Simulation summary

Crystal, Space group, Case, Functional, Result
tetragonal copper(II) sulphide, P4₂/mmc, +0.8% uniaxial strain along [100], optB88-vdW, density of states within about 0.2 eV of the Fermi energy 0.407 states/eV per atom; mean carrier speed at the Fermi energy 5.965 10⁵ m/s; E_strained − E_unstrained 0.293 meV atom⁻¹; σ_uniaxial (tensile > 0) 0.661 GPa
hexagonal TaWS₄, P6̄m2, +0.5% biaxial strain in the (0001) plane, DFT-r2SCAN, density of states within about 0.2 eV of the Fermi energy 0.376 states/eV per atom
WCoGe, P-62m, on the lattice of WPdGe, DFT (LDA), density of states within about 0.2 eV of the Fermi energy 1.279 states/eV per atom; spin polarization around the Fermi energy -21.56 %; max. atomic spin moment ms 0.750 μB
VSn2S3Se3, P3m1, -2.4% uniaxial strain along [1-100], PBE+D3(BJ), density of states within about 0.2 eV of the Fermi energy 0.221 states/eV per atom; spin polarization around the Fermi energy 72.47 %; max. atomic spin moment ms 1.218 μB; E_strained − E_unstrained 4.070 meV atom⁻¹; σ_uniaxial (tensile > 0) -2.493 GPa